Computed values

Within DFT (r2SCAN), LiCu3 (space group Pm-3m, No. 221) is found to have a wavenumber of the lowest-lying optical phonon at the Brillouin zone centre (negative if imaginary) of 173.8 cm-1.
Within DFT (PBEsol), ScHfZr2 (space group P4/mmm) is found to have a wavenumber of the lowest-lying optical phonon at the Brillouin zone centre (negative if imaginary) of 111.3 cm-1, a ρ_ph(300 K) in the ab plane of 44.56 μΩ cm, a 300 K lattice-scattering resistivity along c of 50.18 μΩ cm, a λ of 1.167 and an electronic MFP λ_e (T = 300 K) of 2.026 nm.
Within DFT (r2SCAN), HfCoNiSi2 (space group I-4m2, No. 119) is found to have a wavenumber of the lowest-lying optical phonon at the Brillouin zone centre (negative if imaginary) of 134.9 cm-1.
Within DFT (PBEsol), Mo2PtNi (space group Pmm2, No. 25) is found to have a wavenumber of the lowest-lying optical phonon at the Brillouin zone centre (negative if imaginary) of 113.4 cm-1, a λ of 0.383 and an electronic MFP λ_e (T = 300 K) of 5.147 nm.
Within vdW-DF3-opt1, RbBrF2 (space group R-3m, No. 166) (-0.75% isotropic strain within the (0001) plane) is found to have a wavenumber of the lowest-lying optical phonon at the Brillouin zone centre (negative if imaginary) of 74.53 cm-1.
Within DFT (PBEsol), Ni2AuCd (space group P4/mmm, No. 123) is found to have a wavenumber of the lowest-lying optical phonon at the Brillouin zone centre (negative if imaginary) of 87.17 cm-1.
Ta3Rh5 (space group Cmmm, No. 65) (+0.8% isotropic strain within the (001) plane) was studied in hybrid DFT (HSE06), where its wavenumber of the lowest-lying optical phonon at the Brillouin zone centre (negative if imaginary) equals 106.8 cm-1.
Within DFT (r2SCAN), SbRh3 (space group Pm-3m, No. 221) (-1.2% isotropic strain within the (001) plane) is found to have a wavenumber of the lowest-lying optical phonon at the Brillouin zone centre (negative if imaginary) of 114.9 cm-1.
Within DFT (r2SCAN), Mn2PtGe (space group P4/mmm, No. 123) (uniaxially strained by -3.6% along [100], zero transverse strain) is found to have a wavenumber of the lowest-lying optical phonon at the Brillouin zone centre (negative if imaginary) of 111.4 cm-1.
Within DFT (PBEsol), Na3LuI6 (space group R3) is found to have a wavenumber of the lowest-lying optical phonon at the Brillouin zone centre (negative if imaginary) of 33.83 cm-1, a mean electronic dielectric constant ε_∞ of 3.803, a direction-averaged n(0) of 1.950 and a birefringence n_∥ − n_⊥ relative to the optic axis of 0.019.
CdZn4Se4Te (space group R3m) (+1.6% biaxial strain in the (11-20) plane, other dimensions held) was studied in DFT (PBEsol), where its wavenumber of the lowest-lying optical phonon at the Brillouin zone centre (negative if imaginary) equals 26.81 cm-1.
Within PET-OMAD-S (machine-learned potential), Ga3Al2N3As2 (space group R3m) is found to have a wavenumber of the lowest-lying optical phonon at the Brillouin zone centre (negative if imaginary) of 48.41 cm-1.